Calculated properties

According to r2SCAN meta-GGA, substitutionally W-doped MgZnO$_2$ (Pmc21), W_Mg on 3.12% of the Mg sites, 6.6×10²⁰ cm⁻³ (ordered alloy, neutral dopants (periodic supercell), pristine r2SCAN lattice, site symmetry C$_s$, spin-orbit coupling excluded) (remark: not checked against measurements; another form is close in energy, and other methods may prefer it) has an E$_F$ − E$_{CBM}$ of 0.620 eV.
According to TASK on r²SCAN geometries, InSb (F-43m) with Sn on 1.56% of the In sites (2.3×10²⁰ cm⁻³) (periodic array of neutral dopants, at the undoped r2SCAN+rVV10 lattice, no spin-orbit coupling) (remark: not checked against measurements; the sampled k-points may miss some valleys) has an electron Fermi energy (E$_F$ − E$_c$) with the donors replaced by host atoms and their electrons compensated by jellium of 0.898 eV.
According to TASK on r²SCAN geometries, the F-43m phase of ZnSe with Cl-for-Se substitution at 6.25% of the Se positions (doping level 1.4×10²¹ cm⁻³) (neutral dopants in a periodic supercell, undoped r2SCAN lattice parameters, without SOC) (remark: not checked against measurements) has a rigid-band Fermi level above the CBM of the pristine host at the same electron density of 1.207 eV and a N(E$_F$) of the undoped host with rigid bands filled to the same electron concentration of 6.3e+21 per eV per cm³.
At the LAK on r²SCAN+rVV10 geometries level, 2H-WS2 (P63/mmc) with I on 6.25% of the S sites (2.3×10²¹ cm⁻³) (bulk layered crystal, periodic array of neutral dopants, at the undoped r2SCAN+rVV10 lattice, no spin-orbit coupling) (remark: not checked against measurements) shows a rigid-band Fermi level above the CBM of the pristine host at the same electron density of 0.268 eV and a N(E$_F$) of the undoped host with rigid bands filled to the same electron concentration of 1.6e+22 per eV per cm³.
According to LAK on r²SCAN geometries, cubic BN (F-43m) with S on 6.25% of the N sites (5.3×10²¹ cm⁻³) (periodic array of neutral dopants, at the undoped r2SCAN lattice, no spin-orbit coupling) (remark: not checked against measurements) has an electron Fermi energy (E$_F$ − E$_c$) with the donors replaced by host atoms and their electrons compensated by jellium of 1.112 eV.
At the TASK on r²SCAN geometries level, As-doped diamond (Fd-3m) with [As] = 5.5×10²¹ cm⁻³ (3.12 at.% on C sites) (neutral dopants in a periodic supercell, undoped r2SCAN lattice parameters, without SOC) (remark: not checked against measurements) shows an electron Fermi energy (E$_F$ − E$_c$) with the donors replaced by host atoms and their electrons compensated by jellium of 0.674 eV.
At the LAK on r²SCAN geometries level, Si-doped InAlP$_2$ (P-4m2, 3.12% of Al sites substituted, 3.4×10²⁰ cm⁻³) (ordered-alloy model without spin-orbit coupling, periodic arrangement of neutral dopant atoms, undoped bulk r2SCAN cell dimensions) (remark: not checked against measurements) shows a rigid-band Fermi level above the CBM of the pristine host at the same electron density of 0.172 eV and a N(E$_F$) of the undoped host with rigid bands filled to the same electron concentration of 3.7e+21 per eV per cm³.
At the LAK on r²SCAN geometries level, α-Ga2O3 (R-3c) with Si on 1.56% of the Ga sites (6.5×10²⁰ cm⁻³) (periodic array of neutral dopants, at the undoped r2SCAN lattice, no spin-orbit coupling) (remark: not checked against measurements) shows a rigid-band Fermi level above the CBM of the pristine host at the same electron density of 0.864 eV and a N(E$_F$) of the undoped host with rigid bands filled to the same electron concentration of 1.3e+21 per eV per cm³.
According to LAK on r²SCAN geometries, InN (P63mc) with Sn on 6.25% of the In sites (2.0×10²¹ cm⁻³) (periodic array of neutral dopants, at the undoped r2SCAN lattice, no spin-orbit coupling) (remark: not checked against measurements) has a rigid-band Fermi level above the CBM of the pristine host at the same electron density of 2.016 eV and a N(E$_F$) of the undoped host with rigid bands filled to the same electron concentration of 2.9e+21 per eV per cm³.
According to LAK on r²SCAN geometries, wurtzite CdS (P63mc) with In on 6.25% of the Cd sites (1.2×10²¹ cm⁻³) (periodic array of neutral dopants, at the undoped r2SCAN+rVV10 lattice, no spin-orbit coupling) (remark: not checked against measurements) has an electron Fermi energy (E$_F$ − E$_c$) with the donors replaced by host atoms and their electrons compensated by jellium of 1.286 eV.
According to r2SCAN meta-GGA, anatase TiO2 (I41/amd) with Ta on 3.12% of the Ti sites (9.1×10²⁰ cm⁻³) (periodic array of neutral dopants, at the undoped r2SCAN lattice, no spin-orbit coupling) (remark: not checked against measurements) has an electron Fermi energy (E$_F$ − E$_c$) with the donors replaced by host atoms and their electrons compensated by jellium of 0.317 eV.
According to LAK on r²SCAN geometries, 2H-CdSe (P6₃mc) doped with Al at 6.25% of the Cd sites (1.1×10²¹ Al per cm³) (neutral dopants in a periodic supercell, lattice constants fixed at the undoped r2SCAN+rVV10 values, without SOC) (remark: not checked against measurements) has a rigid-band Fermi level above the CBM of the pristine host at the same electron density of 1.420 eV and a N(E$_F$) of the undoped host with rigid bands filled to the same electron concentration of 2.1e+21 per eV per cm³.
According to HSE06 on r²SCAN geometries, MgZnO$_2$ (Pmc21) with 3.12% of the O sites occupied by H (1.3×10²¹ cm⁻³) (ordered alloy, periodic array of neutral dopants, site beside 2 Mg and 2 Zn, at the undoped r2SCAN lattice, site symmetry m, no spin-orbit coupling) (remark: not checked against measurements; another form is close in energy, and other methods may prefer it) has an electron Fermi energy (E$_F$ − E$_c$) with the donors replaced by host atoms and their electrons compensated by jellium of 1.144 eV.
At the LAK on r²SCAN geometries level, wurtzite CdSe (P63mc) with Br on 2.78% of the Se sites (4.9×10²⁰ cm⁻³) (periodic array of neutral dopants, at the undoped r2SCAN+rVV10 lattice, no spin-orbit coupling) (remark: not checked against measurements) shows a rigid-band Fermi level above the CBM of the pristine host at the same electron density of 1.016 eV and a N(E$_F$) of the undoped host with rigid bands filled to the same electron concentration of 1.1e+21 per eV per cm³.
At the HSE06 on r²SCAN geometries level, O-doped AlN (P63mc, 2.78% of N sites substituted, 1.3×10²¹ cm⁻³) (neutral dopants in a periodic supercell, undoped r2SCAN lattice parameters, without SOC) (remark: not checked against measurements; the sampled k-points may miss some valleys) shows an electron Fermi energy (E$_F$ − E$_c$) with the donors replaced by host atoms and their electrons compensated by jellium of 0.881 eV.
According to r2SCAN meta-GGA, α-Ga$_2$O$_3$ (R-3c) with Zr at 6.25% of the Ga positions and a dopant density of 2.6 × 10²¹ /cm³ (neutral dopants in a periodic supercell, undoped r2SCAN lattice parameters, without SOC) (remark: not checked against measurements) has an electron Fermi energy (E$_F$ − E$_c$) with the donors replaced by host atoms and their electrons compensated by jellium of 1.813 eV.
According to LAK on r²SCAN geometries, Se-doped InN (P63mc, 6.25% of N sites substituted, 2.0×10²¹ cm⁻³) (neutral dopants in a periodic supercell, undoped r2SCAN lattice parameters, without SOC) (remark: not checked against measurements) has an E$_F$ − E$_{CBM}$ of 1.961 eV.
According to r2SCAN meta-GGA, C-doped InN (P63mc, 6.25% of In sites substituted, 2.0×10²¹ cm⁻³) (periodic neutral doping, host r2SCAN lattice, single mirror plane at the site, without spin-orbit coupling) (remark: not checked against measurements; the host is distorted throughout the cell) has a rigid-band Fermi level above the CBM of the pristine host at the same electron density of 2.065 eV and a N(E$_F$) of the undoped host with rigid bands filled to the same electron concentration of 3e+21 per eV per cm³.
At the LAK on r²SCAN geometries level, SnO$_2$ (P42/mnm) heavily doped with I to 1.7×10²¹ cm⁻³ (3.12% substitution of O) (periodic neutral doping, host r2SCAN lattice, single mirror plane at the site, without spin-orbit coupling) (remark: not checked against measurements; the host is distorted throughout the cell; another form is close in energy, and other methods may prefer it; the Fermi level is uncertain) shows an E$_F$ − E$_{CBM}$ of 1.460 eV.
According to LAK on r²SCAN geometries, Zn$_2$SnO$_4$ (P$_{4122}$) doped with Sb on 6.25% of the Sn sites (7.7×10²⁰ cm⁻³) (neutral dopants in a periodic supercell, undoped r2SCAN lattice parameters, without SOC) (remark: not checked against measurements) has an electron Fermi energy (E$_F$ − E$_c$) with the donors replaced by host atoms and their electrons compensated by jellium of 0.947 eV.
According to LAK on r²SCAN geometries, wurtzite CdSe (P63mc) with Br on 1.39% of the Se sites (2.4×10²⁰ cm⁻³) (periodic array of neutral dopants, at the undoped r2SCAN+rVV10 lattice, no spin-orbit coupling) (remark: not checked against measurements) has a rigid-band Fermi level above the CBM of the pristine host at the same electron density of 0.740 eV and a N(E$_F$) of the undoped host with rigid bands filled to the same electron concentration of 6.9e+20 per eV per cm³.
According to r2SCAN meta-GGA, InN (P63mc) with Si on 1.39% of the In sites (4.5×10²⁰ cm⁻³) (periodic array of neutral dopants, at the undoped r2SCAN lattice, no spin-orbit coupling) (remark: not checked against measurements) has a rigid-band Fermi level above the CBM of the pristine host at the same electron density of 1.253 eV and a N(E$_F$) of the undoped host with rigid bands filled to the same electron concentration of 1.1e+21 per eV per cm³.
According to r2SCAN meta-GGA, S-substituted cubic BN (F-43m) ([S] = 2.7×10²¹ cm⁻³, 3.12% of N sites) (neutral dopants in a periodic supercell, undoped r2SCAN lattice parameters, without SOC) (remark: not checked against measurements) has a rigid-band Fermi level above the CBM of the pristine host at the same electron density of 0.741 eV and a N(E$_F$) of the undoped host with rigid bands filled to the same electron concentration of 5.8e+21 per eV per cm³.
According to LAK on r²SCAN geometries, Zn$_2$SnO$_4$ (P$_{4122}$) doped with Cl on 1.56% of the O sites (7.7×10²⁰ cm⁻³) (periodic array of neutral dopants, site beside 3 Zn and 1 Sn, at the undoped r2SCAN lattice, no spin-orbit coupling) (remark: not checked against measurements) has a rigid-band Fermi level above the CBM of the pristine host at the same electron density of 0.945 eV and a N(E$_F$) of the undoped host with rigid bands filled to the same electron concentration of 1.5e+21 per eV per cm³.
At the LAK on r²SCAN geometries level, α-Ga$_2$O$_3$ (R-3c) with H at 2.08% of the O positions and a dopant density of 1.3 × 10²¹ /cm³ (neutral dopants in a periodic supercell, undoped r2SCAN lattice parameters, without SOC) (remark: not checked against measurements) shows an electron Fermi energy (E$_F$ − E$_c$) with the donors replaced by host atoms and their electrons compensated by jellium of 1.261 eV.
At the TASK on r²SCAN geometries level, diamond (Fd-3m) with As on 1.56% of the C sites (2.8×10²¹ cm⁻³) (periodic array of neutral dopants, at the undoped r2SCAN lattice, no spin-orbit coupling) (remark: not checked against measurements) shows a rigid-band Fermi level above the CBM of the pristine host at the same electron density of 0.440 eV and a N(E$_F$) of the undoped host with rigid bands filled to the same electron concentration of 1e+22 per eV per cm³.
According to TASK on r²SCAN geometries, Sb-doped Si$_3$Ge (P-4m2, 0.521% of Si sites substituted, 1.9×10²⁰ cm⁻³) (ordered (non-random) alloy, ordered array of neutral dopants, site adjacent to 2 Si and 2 Ge atoms, undoped-host r2SCAN cell, site point group C2v, SOC off) (remark: not checked against measurements; another form is close in energy, and other methods may prefer it) has a rigid-band Fermi level above the CBM of the pristine host at the same electron density of 0.267 eV and a N(E$_F$) of the undoped host with rigid bands filled to the same electron concentration of 1.8e+21 per eV per cm³.
According to TASK on r²SCAN geometries, Bi-doped 4H-SiC (P6₃mc, 1.56% of C sites substituted, 7.6×10²⁰ cm⁻³) (periodic supercell, dopant charge state q = 0, h site next to 4 Si, undoped r2SCAN cell parameters, site point group 3m, SOC not included) (remark: not checked against measurements; another form is close in energy, and other methods may prefer it) has an electron Fermi energy (E$_F$ − E$_c$) with the donors replaced by host atoms and their electrons compensated by jellium of 0.337 eV.
At the TASK on r²SCAN geometries level, MgZnO$_2$ (Pmc21) with 12.5% of the Zn sites occupied by In (2.6×10²¹ cm⁻³) (ordered-alloy model without spin-orbit coupling, periodic arrangement of neutral dopant atoms, undoped bulk r2SCAN cell dimensions) (remark: not checked against measurements) shows an electron Fermi energy (E$_F$ − E$_c$) with the donors replaced by host atoms and their electrons compensated by jellium of 1.511 eV.
According to HSE06 on r²SCAN geometries, anatase TiO$_2$ (I41/amd) with F/(F+O) = 3.12% (1.8×10²¹ cm⁻³) (neutral dopants in a periodic supercell, undoped r2SCAN lattice parameters, without SOC) (remark: not checked against measurements) has an electron Fermi energy (E$_F$ − E$_c$) with the donors replaced by host atoms and their electrons compensated by jellium of 0.540 eV.
According to r2SCAN meta-GGA, Zn$_2$SnO$_4$ (P$_{4122}$) doped with Si on 3.12% of the Zn sites (7.7×10²⁰ cm⁻³) (uncharged dopants in a regular array, each next to 4 oxygen atoms, r2SCAN lattice as before doping, point symmetry 2 at the dopant, SOC ignored) (remark: not checked against measurements; another form is close in energy, and other methods may prefer it) has an electron Fermi energy (E$_F$ − E$_c$) with the donors replaced by host atoms and their electrons compensated by jellium of 1.388 eV.